Relaxed structures from a DFT study of these cases:
- an O vacancy with added F near the interface of Al2O3 on As-terminated In0.5Ga0.5As(001)
- an O vacancy near the interface of Al2O3 on As-terminated In0.5Ga0.5As(001)

They can include metastable forms and reference structures, such as a clean host or a free molecule. Learned potentials proposed many of the starting structures, and made any amorphous part.

A periodic cell (Al58As56FGa24H4In24O80, net moment 1 μB), relaxed in r2SCAN:
247
Lattice="11.849 0 0 0 11.7451 0 -0.5169 -0.4714 31.2563" pbc="T T T"
As 0.943 0.664 0.232
As 4.044 4.752 0.153
As 8.16 7.685 0.273
As 8.414 1.846 0.385
As 10.64 4.736 0.408
H 5.246 5.651 0.392
As 0.642 6.433 0.522
As 3.519 9.334 0.617
As 9.692 9.6 0.652
In 5.925 2.738 1.327
In 11.791 2.663 1.586
In 5.84 8.692 1.554
Ga 2.72 11.454 1.608
Ga 8.725 11.628 1.812
Ga 2.633 5.707 1.892
Ga 9.015 5.836 1.877
In 11.749 8.543 1.916
As 4.232 1.305 2.917
As 7.384 4.265 3.016
As 10.205 1.288 3.245
As 4.23 7.154 3.176
As 7.332 10.111 3.22
As 1.458 4.062 3.271
As 1.464 10.084 3.304
As 10.165 7.206 3.511
Ga 2.941 2.681 4.605
Ga 8.729 2.773 4.561
In 5.777 5.621 4.615
In 5.704 11.633 4.585
Ga 2.872 8.598 4.675
In 11.766 5.577 4.765
Ga 8.693 8.675 4.772
In 11.71 11.538 4.758
As 1.538 1.265 6.134
As 7.362 1.305 6.071
As 4.221 4.16 6.138
As 7.319 7.139 6.139
As 4.193 10.122 6.129
As 10.057 4.178 6.154
As 1.498 7.134 6.153
As 10.085 10.104 6.218
In -0.121 2.724 7.561
In 5.806 2.722 7.622
Ga 2.84 5.65 7.575
Ga 8.716 5.7 7.589
In 5.766 8.64 7.608
In 11.714 8.59 7.617
Ga 2.84 11.546 7.626
Ga 8.711 11.604 7.585
As 10.104 1.288 9.048
As 4.199 1.267 9.112
As 1.449 4.219 9.052
As 7.366 4.24 9.088
As 4.167 7.134 9.052
As 10.078 7.149 9.089
As 1.458 10.081 9.087
As 7.369 10.126 9.072
Ga 2.812 2.762 10.514
Ga 8.761 2.772 10.497
In 11.665 5.649 10.528
In 5.734 5.688 10.549
Ga 2.806 8.573 10.524
Ga 8.727 8.663 10.534
In -0.156 11.567 10.518
In 5.799 11.558 10.593
As 1.413 1.341 11.977
As 7.402 1.363 12.01
As 4.147 4.208 12.047
As 10.103 4.165 12.04
As 1.398 7.123 11.995
As 7.327 7.185 11.988
As 4.204 10.012 11.988
As 10.109 10.129 12.022
Ga 2.813 -0.191 13.29
Ga 8.68 5.676 13.373
Ga 8.792 -0.064 13.455
In 5.812 2.8 13.524
Ga 2.7 5.632 13.475
In -0.157 8.623 13.473
In -0.136 2.752 13.581
In 5.771 8.592 13.572
As 4.153 1.22 14.783
As 9.984 7.123 14.837
As 1.447 10.215 14.811
As 4.021 7.086 14.939
As 7.439 10.225 14.866
As 7.322 4.396 15.03
As 10.155 1.298 15.127
As 1.416 4.201 15.14
Ga 2.865 8.835 16.276
Ga 8.811 8.751 16.295
In 5.64 11.485 16.32
Ga 2.795 2.467 16.423
Ga 8.687 2.874 16.386
In 11.564 5.79 16.418
In 5.529 5.686 16.57
In -0.068 11.478 16.604
As 0.76 7.963 17.507
As 6.598 7.952 17.509
H 8.428 0.292 17.749
As 7.314 1.327 17.714
As 2.133 0.531 17.807
As 4.542 3.504 17.795
As 10.64 9.439 17.927
As 4.682 9.592 17.876
As 9.973 4.547 18.176
H 1.068 7.636 18.956
Al 2.967 4.016 19.436
O 1.382 4.769 19.747
O -0.019 2.12 19.828
Al -0.212 3.895 19.845
Al 8.621 5.76 19.787
O 6.877 5.881 19.815
O 9.675 -0.24 19.863
Al 6.898 7.885 19.899
Al 1.512 1.157 20.041
Al 7.428 1.779 20.107
O 6.957 9.648 20.205
O 4.513 0.407 20.342
Al 10.42 1.185 20.394
O 9.059 2.431 20.401
O 8.769 7.464 20.384
O 2.703 2.557 20.615
O 3.794 5.223 20.56
Al 8.341 10.713 20.571
Al 5.623 10.868 20.606
Al 4.465 2.036 20.729
O 6.103 2.822 20.709
Al 5.464 5.752 20.846
O 7.128 0.215 20.924
Al 2.107 5.927 21.036
O 5.468 7.521 21.087
O 0.926 0.018 21.238
O 2.622 7.608 21.4
O 11.055 4.016 21.566
F 8.695 4.994 21.57
O 0.357 6.491 21.586
Al 9.825 8.22 21.636
O 11.473 8.953 21.862
O 9.054 9.82 21.943
Al 4.162 8.352 21.998
O 4.742 10.069 22.009
Al 9.478 2.99 22.086
O 10.458 1.355 22.17
Al 0.548 10.499 22.325
O 6.267 5.131 22.361
Al 1.065 7.955 22.369
O 4.395 2.739 22.468
Al 6.196 3.316 22.459
O 1.949 4.852 22.496
Al 0.137 5.091 22.624
O 7.838 2.554 22.691
Al 2.724 3.312 22.783
Al 7.81 5.952 22.956
O 9.228 7.145 22.98
O 1.843 9.528 23.015
O 1.264 2.522 23.345
Al 11.443 2.009 23.44
Al 9.58 10.566 23.427
Al 4.772 11.024 23.575
O 5.876 0.784 23.734
O 4.071 7.767 23.701
O 11.269 10.931 23.732
O 10.132 3.163 23.803
O 8.436 -0.016 24.049
O 3.524 0.575 24.114
Al 7.455 1.484 24.065
O 1.225 7.395 24.058
O 7.025 7.141 24.193
O 6.111 3.164 24.293
O 11.426 5.306 24.31
O 8.244 4.93 24.394
O 6.088 10.054 24.406
Al 4.635 1.982 24.469
Al 2.534 8.655 24.546
O 3.246 3.364 24.631
Al 8.741 7.649 24.659
O 8.969 9.386 24.655
Al 5.334 7.204 24.789
O 3.723 10.022 24.824
Al 9.932 4.477 24.991
O -0.006 1.48 25.064
Al 7.629 10.473 25.069
Al 1.546 2.469 25.235
Al 6.653 4.585 25.168
O 5.121 5.493 25.277
Al 0.829 6.169 25.291
Al -0.175 -0.202 25.382
Al 2.981 -0.245 25.658
Al 3.583 4.672 25.844
O 7.841 1.657 25.869
O 2.484 5.98 25.902
O 9.562 6.868 25.946
O 1.303 10.779 25.861
Al 5.236 9.866 26.016
O 0.971 3.774 26.224
O 2.45 1.352 26.279
O 4.941 2.02 26.29
O 5.271 8.108 26.302
O 2.212 8.504 26.306
O 10.266 0.087 26.447
O 9.802 3.538 26.49
Al 9.494 1.736 26.626
O 7.018 10.247 26.666
O 6.813 4.072 26.806
O 0.282 6.784 26.848
Al 6.532 2.31 26.918
O 4.36 11.156 26.869
Al 10.563 7.556 27.239
O 11.095 9.275 27.21
Al 1.097 9.601 27.317
O 3.442 3.904 27.467
Al 2.107 7.035 27.475
Al 3.454 2.083 27.56
Al 1.088 3.72 27.97
Al 5.178 7.649 28.045
Al 10.58 10.846 27.958
O 3.795 6.58 28.22
O 8.406 8.473 28.349
Al 7.648 10.025 28.321
O 0.428 11.166 28.313
O 9.346 1.964 28.382
Al 9.668 3.739 28.375
Al 6.727 4.886 28.381
O 6.566 6.622 28.404
O 6.855 2.073 28.613
O 1.8 2.164 28.601
O 1.726 8.495 28.643
Al 4.713 11.258 28.649
O 11.342 4.133 28.69
O 1.631 5.385 28.661
O 4.673 9.201 28.741
O 9.014 11.127 28.691
O 8.435 4.955 28.792
O 10.344 6.774 28.829
O 4.412 1.369 28.882
Al 3.573 4.973 29.007
Al 8.435 6.882 29.125
O 6.504 11.199 29.052
O 5.354 4.173 29.19
O 2.933 11.063 29.164
Al 1.508 0.482 29.346
Al 7.999 0.813 29.302
Al -0.102 5.751 29.394
Al 3.028 9.303 29.574
Al 5.507 2.45 29.803
H 9.582 9.387 30.482

A periodic cell (Al58As56FGa24H4In24O80, charge +1), relaxed in r2SCAN:
247
Lattice="11.849 0 0 0 11.7451 0 -0.5169 -0.4714 31.2563" pbc="T T T"
As 0.893 0.708 0.209
As 7.976 2.089 0.243
As 4.143 4.711 0.229
As 8.118 7.753 0.259
As 10.663 4.851 0.429
H 5.257 5.728 0.419
As 0.69 6.519 0.568
As 3.448 9.325 0.626
As 9.61 9.706 0.642
In 11.805 2.744 1.563
In 5.777 8.729 1.566
Ga 2.632 11.449 1.591
In 5.726 2.925 1.701
Ga 8.533 0.013 1.751
Ga 2.642 5.707 1.944
Ga 9 5.939 1.871
In 11.678 8.624 1.932
As 4.1 1.283 3.001
As 10.095 1.382 3.118
As 7.392 4.409 3.116
As 4.199 7.191 3.201
As 7.263 10.171 3.203
As 1.425 4.092 3.302
As 1.405 10.136 3.322
As 10.126 7.274 3.532
Ga 8.699 2.824 4.583
In 5.66 11.656 4.636
Ga 2.857 2.703 4.679
In 5.727 5.71 4.704
Ga 2.818 8.635 4.69
In 11.595 11.619 4.684
In 11.728 5.629 4.777
Ga 8.649 8.746 4.779
As 1.436 1.283 6.136
As 7.33 1.35 6.074
As 4.142 10.144 6.147
As 4.179 4.186 6.16
As 10.034 4.216 6.16
As 1.463 7.171 6.165
As 7.295 7.217 6.172
As 10.046 10.171 6.205
Ga 8.676 -0.097 7.6
In 5.778 2.758 7.645
In 11.69 2.768 7.599
Ga 2.805 5.684 7.596
Ga 8.687 5.736 7.601
In 11.676 8.644 7.613
Ga 2.775 11.573 7.628
In 5.726 8.691 7.651
As 4.16 1.289 9.097
As 10.072 1.321 9.06
As 1.428 4.251 9.067
As 7.344 4.273 9.093
As 4.141 7.157 9.063
As 10.057 7.184 9.078
As 1.423 10.108 9.095
As 7.346 10.169 9.085
In 11.669 -0.143 10.53
Ga 2.8 2.788 10.525
Ga 8.737 2.801 10.513
In 11.643 5.687 10.534
Ga 2.78 8.598 10.532
Ga 8.703 8.684 10.54
In 5.765 -0.149 10.6
In 5.717 5.718 10.565
As 1.407 1.36 11.979
As 7.386 1.38 12.011
As 10.089 4.196 12.035
As 1.387 7.144 11.996
As 7.315 7.208 11.997
As 4.19 10.028 11.98
As 10.095 10.14 12.011
As 4.151 4.222 12.053
Ga 2.807 -0.181 13.291
Ga 8.775 -0.069 13.448
Ga 8.669 5.693 13.388
In 5.829 2.827 13.545
Ga 2.709 5.658 13.471
In -0.17 8.642 13.47
In -0.142 2.781 13.569
In 5.758 8.621 13.581
As 4.172 1.216 14.765
As 9.969 7.161 14.837
As 1.453 10.207 14.809
As 4.021 7.115 14.948
As 7.432 10.23 14.883
As 7.364 4.389 15.048
As 10.158 1.286 15.076
As 1.422 4.232 15.108
In 5.652 -0.243 16.344
Ga 8.771 8.742 16.334
Ga 2.871 8.856 16.317
Ga 2.826 2.506 16.374
Ga 8.786 2.871 16.402
In -0.253 5.849 16.372
In 5.545 5.692 16.544
In -0.091 11.478 16.562
As 0.736 8.008 17.547
As 6.615 7.904 17.58
As 2.174 0.487 17.688
As 7.348 1.34 17.712
As 4.585 3.519 17.715
H 8.445 0.287 17.789
As 10.607 9.488 17.942
As 4.731 9.584 17.912
As 10.125 4.441 18.044
H 1.018 7.635 18.989
Al 3.058 3.985 19.412
O 1.46 4.728 19.728
O 6.905 5.469 19.744
O 0.106 2.068 19.841
Al -0.121 3.831 19.799
Al 8.465 4.755 19.774
Al 1.661 1.137 19.901
Al 7.074 7.891 19.947
O 9.63 -0.015 19.983
Al 7.376 1.82 20.104
O 7.006 9.677 20.19
O 8.684 3.028 20.358
O 4.392 0.299 20.467
O 2.765 2.492 20.518
Al 10.971 0.804 20.606
O 3.847 5.164 20.577
O 8.66 7.455 20.571
Al 5.614 10.817 20.571
Al 8.348 10.778 20.609
O 5.983 2.753 20.767
Al 5.544 5.648 20.794
O 7.078 0.247 20.904
Al 4.42 1.921 20.892
Al 2.17 5.877 21.026
O 5.595 7.421 21.044
O 0.689 -0.046 21.09
O 2.706 7.565 21.393
O 11.105 4.021 21.501
O 0.436 6.483 21.545
F 8.799 5.009 21.73
Al 9.792 8.195 21.66
O 11.481 8.911 21.875
Al 9.458 3.09 22.04
Al 4.28 8.257 21.963
O 9.1 9.857 21.954
O 4.821 9.979 22.017
O 10.449 1.492 22.145
Al 1.128 7.937 22.324
Al 0.521 10.435 22.322
O 6.31 5.106 22.375
Al 6.211 3.299 22.485
O 1.952 4.825 22.51
O 4.335 2.695 22.569
Al 0.136 5.113 22.589
O 7.851 2.505 22.684
Al 2.715 3.34 22.946
Al 7.845 6.018 22.921
O 1.871 9.546 22.966
O 9.319 7.153 23.074
O 1.265 2.466 23.418
Al 11.389 2.125 23.486
Al 9.603 10.495 23.474
Al 4.807 10.977 23.563
O 5.895 0.758 23.711
O 4.116 7.749 23.689
O 11.283 10.962 23.706
O 10.116 3.299 23.774
Al 7.498 1.415 24.02
O 1.283 7.409 24.03
O 8.457 -0.082 24.057
O 3.542 0.534 24.117
O 7.049 7.187 24.195
O 6.109 3.153 24.309
O -0.358 5.327 24.306
O 8.234 4.991 24.402
O 6.113 10.039 24.439
Al 4.646 1.946 24.451
Al 2.578 8.647 24.515
O 3.232 3.356 24.714
Al 8.777 7.602 24.712
O 9.016 9.344 24.732
Al 5.365 7.21 24.795
O 3.75 9.998 24.826
Al 9.929 4.605 25.015
O -0.128 1.532 25.121
Al 6.66 4.603 25.131
Al 7.659 10.429 25.104
Al 1.518 2.442 25.313
O 5.13 5.502 25.275
Al 0.868 6.212 25.275
Al -0.174 -0.188 25.371
Al 2.997 -0.275 25.657
O 7.922 1.67 25.79
O 1.299 10.767 25.83
Al 3.622 4.667 25.886
O 2.496 5.952 25.93
O 9.619 6.751 25.965
Al 5.253 9.847 26.035
O 2.45 1.309 26.305
O 4.955 1.953 26.269
O 0.975 3.724 26.316
O 5.278 8.089 26.327
O 2.229 8.484 26.283
O 10.267 0.029 26.447
O 9.825 3.57 26.476
Al 9.576 1.743 26.565
O 7.038 10.219 26.697
Al 6.574 2.308 26.777
O 6.806 4.076 26.775
O 0.321 6.762 26.865
O 4.358 11.116 26.896
O 11.114 9.23 27.226
Al 10.593 7.507 27.271
Al 1.111 9.57 27.292
O 3.531 3.865 27.491
Al 2.134 7.016 27.479
Al 3.507 2.038 27.57
Al 1.091 3.667 28.044
Al 10.607 10.812 27.956
Al 5.187 7.616 28.067
O 9.408 1.937 28.342
Al 9.69 3.725 28.329
O 3.815 6.527 28.257
O 8.46 8.424 28.321
Al 7.685 9.976 28.34
O 0.461 11.134 28.304
O 6.916 1.989 28.433
Al 6.749 4.853 28.367
O 6.579 6.59 28.423
O 1.859 2.13 28.638
O 1.757 8.475 28.627
O 1.667 5.302 28.74
O 9.048 11.094 28.723
Al 4.745 11.217 28.672
O 11.348 4.085 28.752
O 8.454 4.923 28.789
O 4.685 9.164 28.777
O 4.472 1.335 28.915
O 10.373 6.727 28.86
Al 3.607 4.9 29.024
Al 8.458 6.845 29.133
O 6.54 11.143 29.074
Al 8.028 0.798 29.219
O 5.439 4.089 29.243
O 2.963 11.049 29.201
Al 1.531 0.45 29.349
Al -0.09 5.698 29.458
Al 3.034 9.284 29.584
Al 5.695 2.347 29.722
H 9.563 9.417 30.479

A periodic cell (Al58As56FGa24H4In24O80, charge +1), relaxed in r2SCAN:
247
Lattice="11.849 0 0 0 11.7451 0 -0.5169 -0.4714 31.2563" pbc="T T T"
As 0.905 0.715 0.2
As 7.961 2.078 0.24
As 4.138 4.702 0.207
As 8.113 7.747 0.247
As 10.65 4.828 0.402
H 5.249 5.722 0.404
As 0.674 6.498 0.525
As 3.454 9.335 0.625
As 9.603 9.7 0.635
In 11.8 2.74 1.556
In 5.778 8.723 1.56
Ga 2.633 11.454 1.589
Ga 8.527 0.004 1.749
In 5.717 2.925 1.691
Ga 2.629 5.7 1.916
Ga 8.997 5.931 1.851
In 11.682 8.609 1.903
As 4.094 1.287 3.002
As 10.087 1.379 3.111
As 7.385 4.408 3.106
As 4.185 7.183 3.186
As 7.255 10.167 3.203
As 1.415 4.095 3.293
As 1.394 10.13 3.306
As 10.124 7.271 3.512
Ga 8.688 2.824 4.574
In 5.65 11.655 4.633
Ga 2.845 2.707 4.674
In 5.715 5.708 4.693
Ga 2.806 8.632 4.676
In 11.586 11.613 4.674
In 11.717 5.63 4.769
Ga 8.646 8.74 4.768
As 1.422 1.283 6.13
As 7.319 1.352 6.07
As 4.126 10.142 6.14
As 4.166 4.19 6.158
As 10.02 4.219 6.155
As 1.45 7.173 6.159
As 7.283 7.217 6.163
As 10.035 10.169 6.2
Ga 8.664 -0.097 7.593
In 5.763 2.758 7.64
In 11.673 2.768 7.593
Ga 2.791 5.688 7.592
Ga 8.671 5.74 7.596
In 11.664 8.645 7.61
In 5.714 8.692 7.643
Ga 2.76 11.573 7.622
As 4.142 1.29 9.095
As 10.055 1.321 9.059
As 1.406 4.257 9.063
As 7.327 4.277 9.09
As 4.125 7.163 9.061
As 10.04 7.19 9.078
As 1.407 10.111 9.095
As 7.33 10.174 9.081
In 11.65 -0.144 10.531
Ga 2.774 2.79 10.516
Ga 8.718 2.806 10.508
In 11.622 5.691 10.535
Ga 2.764 8.602 10.533
Ga 8.687 8.695 10.539
In 5.748 -0.148 10.599
In 5.696 5.72 10.56
As 1.382 1.367 11.978
As 7.363 1.393 12.011
As 4.116 4.228 12.045
As 10.071 4.194 12.038
As 1.363 7.151 12
As 7.296 7.212 11.989
As 4.169 10.036 11.987
As 10.074 10.151 12.023
Ga 2.782 -0.168 13.293
Ga 8.651 5.7 13.377
Ga 8.756 -0.042 13.456
In 5.783 2.827 13.534
Ga 2.671 5.654 13.474
In -0.189 8.65 13.483
In -0.164 2.779 13.581
In 5.74 8.617 13.577
As 4.131 1.234 14.781
As 9.96 7.14 14.839
As 1.426 10.233 14.815
As 3.998 7.101 14.938
As 7.412 10.243 14.867
As 7.304 4.412 15.033
As 10.135 1.312 15.117
As 1.397 4.221 15.135
In 5.616 -0.244 16.327
Ga 2.844 8.848 16.281
Ga 8.786 8.768 16.294
Ga 2.777 2.485 16.418
Ga 8.673 2.883 16.386
In 11.546 5.805 16.415
In -0.087 -0.25 16.607
In 5.508 5.698 16.569
As 0.742 7.973 17.507
As 6.582 7.958 17.505
H 8.422 0.29 17.731
As 7.31 1.327 17.711
As 2.128 0.541 17.795
As 4.542 3.502 17.782
As 10.621 9.452 17.923
As 4.671 9.598 17.879
As 9.983 4.527 18.163
H 1.049 7.646 18.956
Al 2.978 3.999 19.437
O 1.393 4.754 19.747
O -0.006 2.105 19.83
Al -0.2 3.879 19.839
Al 8.626 5.737 19.767
O 6.882 5.863 19.8
O 9.683 -0.254 19.862
Al 6.907 7.867 19.891
Al 1.526 1.144 20.04
Al 7.442 1.763 20.105
O 6.967 9.629 20.2
O 4.519 0.386 20.336
Al 10.432 1.169 20.39
O 9.075 2.417 20.392
O 8.781 7.436 20.371
O 2.715 2.543 20.633
O 3.806 5.199 20.567
Al 8.352 10.691 20.568
Al 5.632 10.848 20.595
Al 4.479 2.013 20.73
O 6.112 2.804 20.706
Al 5.476 5.732 20.84
O 7.138 0.197 20.92
Al 2.12 5.902 21.042
O 5.482 7.5 21.085
O 0.951 -0.003 21.232
O 2.636 7.582 21.407
F 8.706 4.972 21.549
O 11.066 4.005 21.56
O 0.371 6.472 21.598
Al 9.851 8.188 21.614
O -0.354 8.933 21.866
O 9.074 9.782 21.926
Al 4.177 8.331 21.994
O 4.758 10.046 22.004
Al 9.503 2.979 22.075
O 10.474 1.341 22.167
Al 0.581 10.478 22.317
O 6.286 5.112 22.355
Al 1.084 7.932 22.379
O 4.411 2.702 22.476
Al 6.214 3.296 22.454
O 1.956 4.816 22.496
Al 0.15 5.067 22.628
O 7.858 2.536 22.674
Al 2.728 3.27 22.764
Al 7.836 5.932 22.929
O 9.255 7.114 22.965
O 1.869 9.505 23.017
Al 11.453 1.981 23.448
O 1.281 2.472 23.355
Al 9.623 10.506 23.409
Al 4.799 10.996 23.567
O 5.908 0.757 23.714
O 4.091 7.752 23.7
O 11.302 10.914 23.724
O 10.155 3.15 23.798
O 8.467 -0.081 24.014
Al 7.509 1.421 24.007
O 3.55 0.541 24.109
O 1.247 7.377 24.073
O 7.052 7.108 24.199
O 6.121 3.157 24.288
O -0.387 5.278 24.323
Al 4.654 1.959 24.43
O 8.274 4.915 24.37
O 6.113 10.018 24.4
Al 2.561 8.635 24.547
O 3.255 3.332 24.626
O 9.013 9.334 24.649
Al 8.78 7.598 24.651
Al 5.356 7.194 24.786
O 3.754 9.996 24.83
Al 9.953 4.467 24.985
Al 7.666 10.419 25.046
O -0.011 1.464 25.088
Al 6.667 4.6 25.123
Al 1.572 2.435 25.243
O 5.127 5.485 25.259
Al 0.854 6.152 25.305
Al -0.148 -0.231 25.376
Al 3.011 -0.274 25.657
O 7.921 1.651 25.785
Al 3.609 4.637 25.83
O 2.504 5.941 25.926
O 9.609 6.816 25.94
O 1.329 10.744 25.857
Al 5.267 9.842 26.011
O 2.476 1.314 26.289
O 4.964 1.965 26.252
O 1.011 3.726 26.255
O 5.296 8.085 26.315
O 2.246 8.467 26.311
O 10.29 0.038 26.446
O 9.836 3.522 26.486
Al 9.553 1.712 26.592
O 7.062 10.221 26.652
Al 6.578 2.305 26.768
O 6.83 4.073 26.761
O 0.316 6.74 26.885
O 4.387 11.117 26.883
Al 10.585 7.521 27.249
O 11.127 9.237 27.221
Al 1.127 9.561 27.312
O 3.534 3.861 27.458
Al 2.147 6.999 27.483
Al 3.52 2.038 27.55
Al 1.11 3.664 27.994
Al 10.618 10.814 27.957
Al 5.201 7.614 28.055
Al 9.699 3.709 28.347
O 3.832 6.526 28.256
O 8.456 8.428 28.316
Al 7.692 9.98 28.302
O 0.468 11.13 28.316
O 9.404 1.924 28.367
O 6.918 1.989 28.426
Al 6.759 4.847 28.354
O 6.592 6.584 28.409
O 1.865 2.132 28.615
O 1.76 8.459 28.645
O 11.367 4.09 28.709
O 1.685 5.302 28.705
O 9.052 11.093 28.708
Al 4.752 11.211 28.656
O 8.461 4.914 28.781
O 10.364 6.732 28.839
O 4.695 9.16 28.77
O 4.474 1.331 28.902
Al 3.622 4.891 28.994
O 6.549 11.142 29.045
Al 8.458 6.845 29.114
Al 8.018 0.786 29.219
O 5.439 4.085 29.221
O 2.97 11.041 29.183
Al 1.543 0.455 29.337
Al -0.075 5.712 29.396
Al 3.045 9.279 29.581
Al 5.693 2.345 29.711
H 9.538 9.425 30.468

A periodic cell (Al58As56FGa24H4In24O80, charge +1), relaxed in r2SCAN:
247
Lattice="11.849 0 0 0 11.7451 0 -0.5169 -0.4714 31.2563" pbc="T T T"
As 0.89 0.696 0.218
As 4.137 4.705 0.232
As 7.975 2.071 0.256
As 8.113 7.742 0.257
As 10.646 4.821 0.417
H 5.249 5.723 0.431
As 0.67 6.491 0.539
As 3.449 9.317 0.636
As 9.606 9.693 0.638
In 11.8 2.731 1.563
In 5.778 8.714 1.561
Ga 2.629 11.44 1.592
In 5.721 2.913 1.691
Ga 8.531 -0.005 1.752
Ga 2.625 5.7 1.93
Ga 8.996 5.923 1.858
In 11.682 8.602 1.904
As 4.096 1.275 2.992
As 10.09 1.369 3.115
As 7.387 4.397 3.103
As 4.19 7.178 3.192
As 7.257 10.157 3.202
As 1.418 4.085 3.296
As 1.394 10.118 3.306
As 10.127 7.263 3.512
Ga 8.692 2.815 4.568
In 5.652 11.648 4.624
Ga 2.855 2.694 4.664
In 5.723 5.696 4.686
Ga 2.809 8.627 4.672
In 11.591 11.602 4.669
In 11.72 5.621 4.763
Ga 8.651 8.73 4.761
As 1.435 1.267 6.116
As 7.325 1.342 6.058
As 4.179 4.174 6.144
As 10.028 4.208 6.145
As 1.457 7.164 6.147
As 4.126 10.141 6.13
As 7.299 7.199 6.151
As 10.045 10.154 6.189
Ga 8.672 -0.111 7.569
In 5.777 2.75 7.628
In 11.688 2.754 7.567
Ga 2.806 5.679 7.565
Ga 8.688 5.726 7.59
In 11.674 8.632 7.599
In 5.722 8.68 7.604
Ga 2.767 11.568 7.62
As 10.074 1.302 9.023
As 1.425 4.247 9.024
As 4.152 7.148 9.024
As 7.333 10.155 9.04
As 4.156 1.29 9.086
As 7.347 4.26 9.08
As 10.057 7.176 9.072
As 1.416 10.095 9.087
Ga 2.793 2.808 10.493
Ga 8.749 2.777 10.479
In 5.721 5.72 10.535
In 11.656 5.669 10.509
Ga 2.802 8.586 10.495
Ga 8.677 8.682 10.504
In 11.645 11.582 10.514
In 5.767 11.579 10.562
As 1.397 1.367 11.92
As 7.396 1.353 11.971
As 4.146 4.246 12.029
As 10.098 4.171 11.999
As 1.434 7.113 11.955
As 7.312 7.203 11.98
As 4.199 10.019 11.954
As 10.03 10.145 11.989
Ga 2.806 -0.159 13.217
Ga 8.675 5.668 13.34
In -0.2 8.595 13.326
Ga 8.725 -0.075 13.483
In -0.136 2.76 13.54
In 5.834 2.82 13.455
Ga 2.753 5.685 13.503
In 5.769 8.625 13.568
As 1.357 10.222 14.616
As 4.234 1.179 14.687
As 10.076 7.065 14.743
As 7.428 10.185 14.945
As 7.345 4.352 14.97
As 4.046 7.18 15.007
As 10.141 1.323 15.093
As 1.465 4.168 15.087
Ga 8.941 8.666 16.214
Ga 2.712 8.942 16.166
Ga 2.957 2.484 16.284
Ga 8.721 2.898 16.427
In -0.265 5.695 16.379
In -0.128 11.387 16.433
In 5.617 11.472 16.38
In 5.616 5.688 16.515
As 0.746 7.915 17.406
As 7.163 7.572 17.52
As 2.078 0.522 17.733
As 7.315 1.336 17.741
As 4.585 3.548 17.741
H 8.431 0.301 17.77
As 10.681 9.421 17.858
As 3.726 10.386 17.894
As 10.031 4.485 18.132
H 1.161 7.682 18.846
Al 8.47 6.175 19.029
Al 3.015 4.03 19.405
O 1.418 4.759 19.742
O 0.026 2.069 19.771
O 9.713 -0.255 19.868
Al -0.166 3.862 19.85
O 6.929 5.908 19.924
Al 6.888 7.925 19.942
Al 1.558 1.121 20.04
O 6.895 9.702 20.14
Al 7.447 1.798 20.151
O 8.799 7.54 20.286
O 4.537 0.398 20.4
Al 10.43 1.19 20.404
O 9.087 2.43 20.399
O 2.75 2.507 20.444
Al 8.362 10.696 20.543
O 3.827 5.214 20.557
O 6.081 2.805 20.741
Al 5.679 10.924 20.743
Al 4.454 2.026 20.784
Al 5.494 5.759 20.879
O 7.186 0.221 20.984
Al 2.135 5.909 21.04
O 5.448 7.549 21.085
O 1.001 -0.012 21.238
O 2.631 7.595 21.409
O 11.158 3.955 21.574
O 0.38 6.47 21.596
Al 9.836 8.169 21.584
F 8.77 4.774 21.843
O 11.486 8.932 21.85
O 9.041 9.77 21.912
Al 4.151 8.357 22.021
Al 9.463 3.064 22.083
O 4.763 10.068 22.063
O 10.491 1.362 22.171
Al 0.572 10.475 22.313
O 6.255 5.115 22.403
Al 1.073 7.935 22.376
O 4.35 2.733 22.498
Al 6.203 3.303 22.487
O 1.989 4.868 22.527
Al 0.162 5.076 22.638
O 7.829 2.496 22.688
Al 7.862 5.871 22.918
O 9.241 7.106 22.942
Al 2.754 3.378 22.958
O 1.869 9.508 23.017
Al 11.453 2.043 23.435
O 1.293 2.538 23.411
Al 9.602 10.477 23.399
Al 4.776 11.005 23.627
O 5.888 0.761 23.737
O 4.078 7.761 23.721
O 11.282 10.879 23.716
O 10.136 3.173 23.814
O 8.458 -0.11 24.033
Al 7.511 1.389 24.014
O 1.228 7.398 24.081
O 3.537 0.556 24.164
O 7.042 7.107 24.192
O 6.087 3.17 24.316
O -0.381 5.28 24.337
O 8.255 4.936 24.448
O 6.098 10.026 24.438
Al 4.656 1.956 24.49
Al 8.768 7.57 24.635
Al 2.545 8.644 24.56
O 9.002 9.309 24.647
O 3.271 3.351 24.72
Al 5.361 7.206 24.793
O 3.737 10.001 24.863
Al 9.941 4.482 25.01
O -0.02 1.445 25.058
Al 7.666 10.391 25.07
Al 6.649 4.611 25.154
Al 1.534 2.413 25.304
O 5.114 5.507 25.306
Al 0.828 6.189 25.318
Al -0.171 -0.245 25.354
Al 2.992 -0.276 25.7
O 7.914 1.646 25.794
Al 3.614 4.666 25.905
O 9.614 6.817 25.936
O 1.306 10.741 25.866
O 2.466 5.931 25.952
Al 5.262 9.84 26.049
O 2.46 1.306 26.343
O 4.96 1.949 26.299
O 0.979 3.69 26.317
O 5.29 8.084 26.332
O 2.23 8.463 26.325
O 10.29 0.043 26.454
O 9.832 3.521 26.506
Al 9.548 1.713 26.599
O 7.063 10.212 26.678
Al 6.579 2.298 26.789
O 6.804 4.065 26.79
O 0.296 6.752 26.909
O 4.377 11.112 26.917
O 11.113 9.242 27.236
Al 10.556 7.531 27.267
Al 1.11 9.557 27.324
O 3.53 3.859 27.508
Al 2.126 6.997 27.504
Al 3.514 2.034 27.596
Al 1.097 3.651 28.046
Al 10.62 10.824 27.966
Al 5.192 7.606 28.069
O 3.82 6.518 28.266
O 8.465 8.414 28.318
Al 7.698 9.967 28.322
O 0.469 11.127 28.334
O 9.401 1.915 28.378
O 6.918 1.976 28.446
Al 9.693 3.702 28.361
Al 6.751 4.841 28.379
O 6.583 6.579 28.431
O 1.867 2.129 28.669
O 1.671 5.301 28.734
O 1.75 8.458 28.66
O 9.054 11.084 28.723
Al 4.752 11.205 28.689
O 11.354 4.083 28.751
O 8.455 4.907 28.798
O 4.688 9.15 28.788
O 4.476 1.324 28.941
O 10.353 6.727 28.855
Al 3.611 4.894 29.033
Al 8.453 6.835 29.13
O 6.551 11.126 29.071
Al 8.022 0.777 29.234
O 2.97 11.037 29.215
O 5.443 4.08 29.259
Al 1.54 0.444 29.366
Al -0.087 5.714 29.413
Al 3.038 9.271 29.594
Al 5.701 2.339 29.734
H 9.544 9.412 30.472
